Calculated properties

Cu<sub>9</sub>Zn<sub>2</sub>Ge (P4/mmm) by WC => ΔE<sub>f</sub> -0.06 eV/atom
Pb<sub>2</sub>SnS<sub>3</sub> (Immm) by SCAN (remark: doubtful: it includes the strain energy of another functional's geometry) => ΔE<sub>f</sub> -0.55 eV/atom
In<sub>4</sub>Ga<sub>3</sub>P<sub>3</sub>As<sub>4</sub> (R3m) by HSE06 => ΔE<sub>f</sub> -0.37 eV/atom
LaBi<sub>2</sub>O<sub>4</sub>Cl (P4/mmm) by SevenNet-l3i5 (machine-learned potential) => ΔE<sub>f</sub> -2.01 eV/atom